Computed values

Rb2Hg3S4 (Ibam, #72), interstitial H atom (H_i), optimal growth conditions for forming the defect | r2SCAN+rVV10 with HSE06 band edges (remark: further charges may be stable) | defect formation energy of the +1 charge state for EF at the valence band edge -0.45 eV | defect formation energy of the -1 charge state for EF at the valence band edge 3.94 eV
diamond cubic Si (Fd-3m), C on Si's site next to interstitial H | HSE06 | (+/0) charge transition level above the VBM 0.23 eV | donor ionization energy (+/0) 0.91 eV | acceptor ionization energy (0/-) 1.11 eV | (0/-) charge transition level below the CBM 0.04 eV
orthorhombic Si2N2O, interstitial H diffusion, q = -1 | CCSD(T) embedded in RPA+ (remark: this method missed its lab check) | energy barrier to migration along [0 1 0] 0.95 eV
SrCuAs (P63/mmc), interstitial H, in the growth that favours it most | r2SCAN with HSE06 band edges | defect formation energy of the 0 charge state for EF at the valence band edge 0.81 eV | defect formation energy of the -1 charge state for EF at the valence band edge 0.82 eV
benitoite-type KMgP3O9, K vacancy defect (Vac_K) | r2SCAN with HSE06 band edges (remark: further charges may be stable) | unpaired electron count at charge 0 1 | unpaired electron count at charge -1 0.00
Sr3BN3 (P4/mmm, #123), N-site S (S_N), 1c site (0.5, 0.5, 0) | r2SCAN with HSE06 band edges | donor ionization energy (+/0) 0.01 eV
orthorhombic perovskite CaHfS3, (100) face, 2 S termination above Ca | r2SCAN | S surface-atom displacement along the outward normal, referenced to the slab center -0.16 angstrom
columbite-type MgV2O6, O-site Cl (Cl_O), defect on 8d at 0.1, 0.4, 0.05, under the growth conditions where it forms most easily | r2SCAN with HSE06 band edges (remark: further charges may be stable) | energy of defect formation with the Fermi level at the gap centre 1.74 eV
NbFeP (Pnma, #62), neutral Fe vacancy defect (Vac_Fe), at the Fe-rich extreme | r2SCAN | defect formation enthalpy ΔHf 1.04 eV
MgGa2SnAs4 (I-42m, #121), Sn vacancy defect (Vac_Sn), optimal growth conditions for forming the defect | r2SCAN+rVV10 with HSE06 band edges (remark: further charges may be stable) | defect formation energy of the -4 charge state for EF at the valence band edge 7.63 eV
AgZnPO4 (P21/c, #14), O self-interstitial (O_i), optimal growth conditions for forming the defect | r2SCAN with HSE06 band edges | energy of defect formation with the Fermi level at the gap centre 2.79 eV
Ti2CoPd (P4/mmm, #123), (100) face, 2 Ti termination above CoPd | r2SCAN | work function φ 3.72 eV
ferroelectric KDP (KH2PO4), H_O + O_H antisite pair, charge: 0 | r2SCAN (remark: ends as another defect, in which an exchanged atom lies far from the site that it was given) | E_f (close antisite pair) 5.70 eV
RbNaS (P4/nmm, #129), Na-site Sm (Sm_Na), optimal growth conditions for forming the defect | r2SCAN+rVV10 with HSE06 band edges (remark: further charges may be stable) | defect formation energy of the +2 charge state for EF at the valence band edge -3.60 eV
KAg5S3 (P-62c), interstitial H, in the growth that favours it most | r2SCAN with HSE06 band edges | defect formation energy of the +1 charge state for EF at the valence band edge 0.44 eV | defect formation energy of the 0 charge state for EF at the valence band edge 1.62 eV | defect formation energy of the -1 charge state for EF at the valence band edge 3.08 eV
Hf0.625Sn0.375O2 (Pbcn), random alloy | r2SCAN | E_form -3.04 eV/atom